With harmonic transition-state theory on r²SCAN+rVV10//rev-vdW-DF2, we obtain for the reaction Rh(EtCp)(cod)* → Rh(cod)* + (EtCp)* on Rh(111) precovered with 5.7 CO per nm² (1.57 nm² cell, cod: 1,5-cyclooctadiene) (remark: the same calculation in rev-vdW-DF2 missed its lab check on clean surfaces' barriers; the saddle is mainly another motion than the bond's breaking; the slab's lower magnetic state isn't used; may be too fast, as any rise to the separated fragments isn't counted) a log10 k<sub>f</sub>(200 °C) in s⁻¹ of 9.5, a log10 k<sub>f</sub>(300 °C) in s⁻¹ of 10.0 and a log10 k<sub>f</sub>(400 °C) in s⁻¹ of 10.4.
Calculations on the reaction O-H* + O-Ni(C5H5)* → (O)2Ni* + CpH (later ligand exchange; following O-H* + NiCp2 → O-Ni(C5H5)* + CpH; the grafted Ni is bonded to one O and one OH of the surface) on amorphous SiO<sub>2</sub> surface bearing 4.1 OH groups per nm² (1.45 nm² cell) with HSE06-D3(BJ)//r²SCAN+rVV10 (remark: r2SCAN+rVV10 missed its lab check on barriers; a higher saddle may lie on the way; a lower path may exist; one patch of a glass that a learned potential made) yield an activation energy of 1.24 eV, a reverse barrier from the adsorbed products of 0.54 eV and an overall activation energy, largest rise from any state to a later one, with desorption included of 1.93 eV.
Calculations on an O atom (in a molecule with no bond to the surface; bonded to H and O; accepting an H bond from O, donating an H bond to O; one of 2 alike) of intact adsorbed H2O2 on OH- and H-passivated Si(100)-2×1 (one of each per dimer, OH lining one side of the row and H the other) (coverage 0.85 per nm²) with r²SCAN+rVV10 (remark: the surface is metastable, as it has a lower form; at best metastable, as a reacted form is lower) yield a bond distance R(O–H) of 0.99 Å, a bond distance R(O–O) of 1.45 Å, a r(H···A) as hydrogen-bond acceptor from O–H of 1.77 Å, a r(H···O) as hydrogen-bond donor of 1.69 Å and a vertical distance above the highest heavy atom of the adsorbate-free surface of 1.0 Å.
With RPBE//rev-vdW-DF2, we obtain for the reaction Al(hfac)(CH3)2* → Al(CH3)2* + hfac* on Cu(111) (hfac: hexafluoroacetylacetonate) (remark: this method puts whole depositions too far uphill) an energy change of the surface reaction, each species adsorbed on its own of 1.78 eV.
Calculations on a hydroxyl's O at interstitial H (charge +1) in amorphous InGaZnO_x (In/Ga/Zn molar ratio 1/1/4) with r²SCAN with half a core hole (remark: such values missed their lab check; a learned potential made the glass; most sites include a lasting rearrangement of the glass) yield a variability (1 SD) of the shift in the intensity-weighted mean energy of the O K-edge absorption across 23 sites of 0.23 eV, a shift of the intensity-weighted mean energy of the oxygen K-edge absorption from the same atom's defect-free value, averaged across the 4 sites where the absorber is bound to 1 Ga and 2 Zn of 1.34 eV, a shift of the intensity-weighted mean energy of the oxygen K-edge absorption from the same atom's defect-free value, averaged across the 6 sites where the absorber is bound to 1 In and 2 Zn of 1.48 eV and a centroid shift of the O K-edge X-ray absorption, same atom with versus without the defect, mean over 5 sites bonded to 3 Zn of 1.20 eV.
Calculations on a single Al adatom at a B step (with a triangular microfacet), with Zn in every second site of its edge, of Al(111) with DFT-PBEsol (remark: the adatom is metastable, as it's lower once it enters or rearranges the surface; the added element's arrangement is assumed) yield an adsorption energy difference between the foot of the step and the terrace (step minus terrace, negative if the step is favored) of -0.662 eV.
Calculations on the oxidative reaction of H<sub>2</sub>O<sub>2</sub> with the Si–H bond of the silicon model cluster SiH(SiH<sub>3</sub>)<sub>2</sub>–H in aqueous medium (4 further explicit waters, etchant at 1 mol/L, multistep oxidation) with DLPNO-CCSD(T)/CBS//B3LYP-D4 plus ωB97M-V/SMD solvation (remark: this method missed its lab check; the change with temperature is unreliable) yield a base-10 logarithm of the per-bond Eyring rate in s⁻¹ at 80 °C and an etchant concentration of 1 mol L⁻¹ of -10.0.
Calculations on gaseous B(CF3) (name: (trifluoromethyl)boron) with binary-encounter-Bethe (BEB) theory on G0W0 levels//ωB97X-D3(BJ) (remark: this method missed its lab check) yield a peak total electron-impact ionisation cross-section of 6.79 Å².
With rev-vdW-DF2//r²SCAN+rVV10, we obtain for the reaction O-AlMe2* + H2O → O-AlMe(OH)* + CH4 (co-reactant's ligand exchange; following O-H* + AlMe3 → O-AlMe2* + CH4; the grafted Al is bonded to one O and one OH of the surface) on amorphous HfO2 with 6.7 OH per nm² (1.19 nm² cell) (remark: not checked against measurements; one patch of a glass that a learned potential made; other bonds change too) a reaction energy ΔE, separated reactants → separated products of -0.91 eV, a pre-desorption reaction energy, from separated reactants to adsorbed products of -1.08 eV and a ΔE<sub>des</sub> of the gaseous product of 0.16 eV.
With r²SCAN ΔSCF, we obtain for a Zn atom (neighbours O at 1.87, 1.94, 1.99 and 2.23 Å; nearest metal Zn at 2.62 Å) in amorphous InGaZnO_x (In/Ga/Zn molar ratio 2/1/2) (defect-free, quenched sample 5) (remark: not checked against measurements; a learned potential made the glass) a ΔBE(Zn 2p) relative to the Zn mean in the defect-free film of 0.27 eV.
Calculations on an O atom (bonded to 2 Ga and 2 Zn; 2.86 Å from the defect) at an O vacancy holding one H (charge -1; as H on metal; the missing O was bonded to 1 In and 2 Ga; nearest metals Ga at 1.9 Å, In at 2.0 Å, Ga at 2.5 Å, Zn at 2.7 Å and In at 3.1 Å) in amorphous InGaZnO_x (In/Ga/Zn molar ratio 1/2/1) with DFT-r2SCAN (remark: such values missed their lab check; a learned potential made the glass; metals trap two of the electrons, and in HSE06 such forms are almost never as stable as charge +1; includes a lasting rearrangement of the glass) yield a NQCC C_Q for ¹⁷O of -1.39 MHz and an asymmetry parameter of the nuclear quadrupole interaction of 0.72.
With DFT-r2SCAN, we obtain for an O atom (bonded to 1 In and 2 Ga; 3.34 Å from the defect) at an O vacancy (charge 0; the missing O was bonded to 3 Ga; nearest metals Ga at 1.6 Å, Ga at 1.7 Å, Ga at 2.3 Å, Ga at 2.9 Å and Ga at 3.1 Å) in indium gallium oxide (amorphous, 1 In per 2 Ga) (remark: such values missed their lab check; a learned potential made the glass) a NQCC C_Q for ¹⁷O of 5.50 MHz and an asymmetry parameter of the nuclear quadrupole interaction of 0.53.